First-principles data

Br6 K1 V1 (C2/m) by N12 -> average electron effective mass 2.35 m₀